Computed values

formula	symmetry	system	method	volume [Å³/atom]
Ag₂GeTe₂O	Cmc2₁	-	GGA-PBEsol	25.2
In₂ZnGeN₄	I-42m	-	r2SCAN+rVV10+SOC	13.3
ScYNaKTe₄	P2/m	-	GGA-PBEsol	31.5
HgCd₂Mg₂Te₅	R3m	external pressure of 1.5 GPa	r²SCAN	33.5
GaAlNb₈Ge₂	P422	-	r2SCAN+SOC	17.1
PtRhTi₂Ge₂	P-6m2	-	rev-vdW-DF2	15.1
AlZnAgTi	F-43m	-	r2SCAN+SOC	15.7
K3RbCu2Sb2	Pm	-	HISS	34.0
Cu₂ScLuO₄	P-3m1	-	r2SCAN+D3(BJ)	13.5
AuPSeS	P1	-	vdW-DF3-opt1	22.3
Ga₂Zn₂MgBa	P-3m1	-	OFR2	21.4
Ti₂YN₃	I4/mmm	external pressure of 6 GPa	revTPSS	11.0
InAl₄P₄Sb	I-4	-	GFN1-xTB (tight binding)	22.7
InB₃AsPSb₂	P1	-	HSE12	18.1
YLaSb	P4/nmm	-	HSE	31.2
La3Te2O	C2/m	-	GGA-PBEsol	26.3
InTl₂Mo₃Hf₆	Cmmm	-	HSE03	20.2
NbMgI₄	R-3m	-	HSE06+D3(BJ)	29.0
InAl₃O₄	Amm2	-	HISS	13.8
In₄P₃As	R3m	-	r²SCAN	26.4
Au₂RbPS₄	I222	-	HISS+SOC	26.9
NiRu₅	P-6m2	external pressure of 10 GPa	GGA-PBEsol	12.6
TiSiC₂	P-4m2	uniaxial [100] strain of +0.8%	PET-OMAD-S (machine-learned potential)	11.7
chalcopyrite GaCuTe₂	I-42d	-	DFT-LDA	26.1